Computed values

[B2GP-PLYP-D3(BJ)//ωB97X-D3(BJ)] the gas-phase ion-pair formation e⁻ + SeI → Se⁺ + I⁻ + e⁻ (remark: not checked against measurements): thermochemical threshold energy at 0 K = 8.65 eV
[r2SCAN+rVV10] monoclinic ZrO2, space group P21/c, with In on 6.25% and Nb on 6.25% of cation sites, stress-free, one quasi-random Zr28In2Nb2O64 cell (remark: not checked against measurements): Hill bulk modulus = 164 GPa, Hill shear modulus = 89 GPa
[optB88-vdW//rev-vdW-DF2] (100) Al3Sc surface (Pm-3m, no. 221), outer planes as cut: Al2/AlSc/Al2/AlSc at depths of 0.0/2.0/4.1/6.1 Å (remark: not checked against measurements): surface energy (at mid-range chemical potentials) = 1.37 J/m²
[transition-state theory on HSE06-D3(BJ)//r2SCAN+rVV10 with a CCSD(T) cluster correction] α-cristobalite SiO2(101) surface with 4.9 single silanols/nm², etch step (*O)3SiH + HF(g) → (*O)3SiF + H2(g) (HF replacing H), 1.63 nm² cell (remark: r2SCAN+rVV10 missed its lab check on barriers): log10 of the rate of crossing the barrier in s⁻¹ (from the gas at 1 Torr, per free site, 250 °C) = -10.7, log10 of the rate of crossing the barrier in s⁻¹ (from the gas at 1 Torr, per free site, 600 °C) = -5.2, log10 of the rate constant of crossing the barrier in s⁻¹ (from the adsorbed state, 25 °C) = -20.9, log10 of the rate constant of crossing the barrier in s⁻¹ (from the adsorbed state, 250 °C) = -6.5, log10 of the rate constant of crossing the barrier in s⁻¹ (from the adsorbed state, 600 °C) = 1.1
[BEEF-vdW on rescaled rev-vdW-DF2 geometries] O in place of one Ti atom 1.0 Å below the Si-terminated C54-TiSi2(111) surface, axes a < b < c, O relaxes off the site (remark: the same calculation in rev-vdW-DF2 missed its lab check on pure metals; the clean surface is partly reconstructed): substitution energy (O taken from gaseous H2O minus H2, Ti returned to solid Ti) = 1.30 eV, segregation energy (from the like site 4.7 Å deep, negative if this site is favored) = -2.40 eV
[PBEsol on rescaled r2SCAN geometries] Al (Fm-3m, no. 225), free-standing (110) slab, 0.71 nm thick,, 5 atomic layers, 300 K, current along [1-10] (remark: not checked against measurements): ballistic conductance per width (Fermi level shifted by -0.2 eV) = 12.1 G₀/nm, ballistic conductance per width (Fermi level shifted by -0.1 eV) = 12.1 G₀/nm, ballistic conductance per width (Fermi level shifted by +0.1 eV) = 12.9 G₀/nm, ballistic conductance per width (Fermi level shifted by +0.2 eV) = 13.5 G₀/nm
[DFT (r2SCAN)] In-Ga-Zn oxide (amorphous, 1:1:4 metal atomic ratio), O atom (bonded to 1 Ga and 3 Zn; 3.59 Å from the defect) at interstitial H (charge -1; as H on metal; nearest metals Ga at 1.6 Å, In at 2.2 Å, Zn at 2.5 Å, In at 3.4 Å and Ga at 3.5 Å) (remark: such values missed their lab check; a learned potential made the glass; usually not the lowest form at this charge; includes a lasting rearrangement of the glass; the sign means little, as η is near 1): quadrupole coupling C_Q of ¹⁷O = -1.39 MHz, field-gradient asymmetry η = 0.97
[optB88-vdW//rev-vdW-DF2] Al(C2H5)3Cl* → Al(C2H5)2Cl* + C2H5* on Al-terminated Al3Ti(110) (remark: the same calculation in rev-vdW-DF2 missed its lab check; an earlier saddle may be higher; only an estimate, as no saddle converged; further bonds break past the saddle): activation barrier from the adsorbed reactant = 0.26 eV
[transition-state theory on r2SCAN+rVV10] amorphous Si3N4 slab bearing 4.3 NH2 and 4.3 NH per square nanometer of surface, etch step (*N)3Si(NH2) + HF(g) → (*N)2SiF(NH2) + *NH (HF breaking the Si-N back bond), at the Si that starts bonded to N at 1.73, N at 1.73, N at 1.79 and N at 1.79 Å, whose 1.79 Å bond breaks, 1.16 nm² cell (remark: this method missed its lab check on barriers; its edge-sharing tetrahedra may be unusually reactive; one patch of a glass that a learned potential made; one site of one small amorphous model; the surface is metastable, as it has a lower form): log10 of the rate of crossing the barrier in s⁻¹ (from the gas at 1 Torr, per free site, 250 °C) = 2.5, log10 of the rate of crossing the barrier in s⁻¹ (from the gas at 1 Torr, per free site, 600 °C) = 2.3, log10 of the rate constant of crossing the barrier in s⁻¹ (from the adsorbed state, 25 °C) = 0.6, log10 of the rate constant of crossing the barrier in s⁻¹ (from the adsorbed state, 250 °C) = 5.3, log10 of the rate constant of crossing the barrier in s⁻¹ (from the adsorbed state, 600 °C) = 7.7
[transition-state theory on rev-vdW-DF2//r2SCAN+rVV10] clean W(110), tetrakis(dimethylamido)hafnium adsorbed on a full inhibitor layer of iodoethane (bound by EtI → C2H4* + I* + ½ H2; 2.7 per nm²), less one molecule per cell,, 1.48 nm² cell, gas at 10 Pa (remark: not checked against measurements; the reference layer relaxed to a lower form; with estimated vibrations): log10 of the equilibrium fractional coverage by the intact molecule, ignoring reactions (250 °C) = -7.9
[DFT (r2SCAN)] interstitial hydrogen near the interfaces of Si3N4 with the two polar faces of Al0.25Ga0.75N, 1.7 Å into the amorphous Si3N4 from interface 1, the metal face, (0001), of Al0.25Ga0.75N against Si3N4, bonded to 1 N at charge +1, bonded to 1 Ga at charge -1, Fermi level at the VBM of Al0.25Ga0.75N, against H2 molecules (remark: one site in one model; the H stays a proton, with its electrons on the stack's own atoms; not checked against measurements): formation energy (charge 0) = 0.75 eV
[r2SCAN+rVV10] clean Ru(0001), surface Ru atom (bonded to 9 Ru, and to Cl of the adsorbate; level with the adsorbate-free surface's top heavy atom; one of 7 alike) beside the adsorbed product of the step WCl4* → WCl3* + Cl* (earlier: WCl5 dissociates at its bond to Cl), coverage 0.99 per nm² (remark: the product may have lower forms): shortest bond length Ru-Ru = 2.56 Å, longest bond length Ru-Ru = 2.73 Å, bond length Ru-Cl (to the adsorbate) = 2.47 Å